Within HSE06 (relaxed in HSE06), the N_O defect in amorphous InGaZnO4 with a low mass density of 5.53 g cm⁻³ (at an O site originally bonded to Zn at 1.84 Å, Zn at 1.87 Å, In at 2.11 Å) (remark: a learned potential made the glass; not checked against measurements, and a related check on crystals missed; one site in one model; may include the glass's own relaxation; the glass itself moved as HSE06 relaxed it) is found to have a transition level below conduction band (+1/0) of 0.71 eV, a transition level below conduction band (0/-1) of 0.76 eV, a transition level above valence band (+1/-1) of 2.04 eV, a transition level above valence band (+1/0) of 2.06 eV and a transition level above valence band (0/-1) of 2.01 eV.
Within LAK + Boltzmann transport with a constant mean free path, Nb2B3 (niobium boride) (space group Cmcm, #63) (r2SCAN structure, axes c < a < b) (remark: the same calculation in r2SCAN missed its lab check) is found to have an apparent carrier density from the size of the mean Hall coefficient at 295 K of 12.8 ×10²² cm⁻³ and a Hall mobility at 295 K per nm of mean free path of 0.450 cm²/(V s).
Within transition-state theory on ωB97M-V//r²SCAN+rVV10, the reaction O-H* + MoO2Cl2 → O-MoO2Cl* + HCl at a full inhibitor layer of aniline (bound by aniline + OH* → C6H6N* + H2O; 3.4 per nm²) on amorphous SiO2 film surface with an areal OH density of 4.1/nm² (1.45 nm² cell, gas at 10 Pa) (remark: not checked against measurements; one patch of a glass that a learned potential made; the slab has a lower form; with estimated vibrations) is found to have a Arrhenius activation energy of the reaction from the adsorbed state (400 °C) of 1.65 eV, a log10 of the rate constant of the reaction from the adsorbed state in s⁻¹ (400 °C) of 0.0, a log10 of the reverse rate constant in s⁻¹ (400 °C) of 3.5 and a log10 of the reaction probability per collision (400 °C) of -12.8.
Within B2GP-PLYP-D3(BJ)//ωB97X-D3(BJ), the dissociation of an isolated TaCl2(OH) molecule into TaCl(OH) and Cl⁻ upon capture of a free electron (remark: not checked against measurements; a ground state's spin is unsure) is found to have a thermochemical threshold energy at 0 K of 1.44 eV.
Within DFT-HSE06, interstitial H in a stack of amorphous Al2O3 between Mo(110) electrodes (2.7 Å inside the electrode from interface 1, 8.9×10¹³ per cm²) (remark: one site in one model; only its sign was checked against measurements) is found to have a shift of the electron barrier (positive if the effective work function rises) of 0.02 eV.
SiI4 adsorbed on Si-terminated NiSi2(111) was studied in optB88-vdW//rev-vdW-DF2 (remark: the same calculation in rev-vdW-DF2 missed its lab check on binding energies; an adsorbate has partly split), where its harmonic free energy of adsorption at 10 Pa (200 °C) equals 0.14 eV, its harmonic free energy of adsorption at 10 Pa (300 °C) equals 0.38 eV and its harmonic free energy of adsorption at 10 Pa (400 °C) equals 0.62 eV.
the decomposition of surface-bound SiBr2CH3 to surface-bound CH3 and SiBr2 on silicon-terminated TaSi2(10-12) was studied in rev-vdW-DF2, where its C-Si distance in the transition state (breaking bond) equals 2.20 Å, its magnitude of the transition state's imaginary frequency (rigid slab) equals 187 cm-1, its net Bader charge on the adsorbate in the transition state equals -0.51 e and its zero-point correction to the forward barrier equals -0.03 eV.
The chlorine-hydrogen pair (Cl_O–H_i) in alpha-aluminium oxide (charge +1, spin 1/2, about C1 symmetry, nucleus: O with 4 Al at 1.86 to 2.00 Å and 1 H at 2.04 Å, 2.04 Å from the atom with the most spin, mean of 2 alike) was studied in r²SCAN on HSE06 geometries (remark: this charge is never the stable one), where its quadrupole coupling eQVzz/h of ¹⁷O equals 2.10 MHz and its net spin on the atom (in its Voronoi cell) equals 0.057 electrons.
an M-phase (P21/c) ZrO2 (001) film with 8 layers of metal ions and vacuum on both sides (in-plane lattice relaxed, with areas as cut, bare) was studied in one-shot HSE06 on r²SCAN+rVV10 orbitals and geometries (remark: not checked against measurements), where its surface energy (mean of both faces) equals 1.3 J/m2 and its energy relative to the bulk monoclinic (P21/c) phase equals 274.6 meV per cation.
Within PBE0-D3(BJ) on r²SCAN+rVV10 geometries, the reaction Si-O + NH3 → Si-NH2 + H-O of one molecule with one Si-O bond in phosphosilicate glass (PSG) with P:Si = 1:8 (Si32P4O74 model) (at the bond with the lowest transition state found) (remark: barely checked against measurements; the glass is a bond-switching model; probably about 0.2 eV too low, to judge by coupled cluster on molecules; a higher saddle may lie on the way) is found to have an activation barrier (from the molecule's lowest state beside the bond) of 1.07 eV.
Within ωB97X-D3(BJ), the transition state of the gas-phase oxidative addition Pt(acac)2 + SiH4 → PtH(SiH3)(acac)2 (singlet path; acac: acetylacetonate) is found to have a magnitude of the imaginary frequency of 288 cm-1 and a total Hirshfeld charge on the first reactant's atoms of 0.04 e.
gas-phase Mo(NH3)⁺ production via e⁻ + Mo(CO)(NH3) → Mo(NH3)⁺ + CO + 2e⁻ was studied in B2GP-PLYP-D3(BJ)//ωB97X-D3(BJ) (remark: not checked against measurements), where its thermochemical threshold energy at 0 K equals 6.63 eV.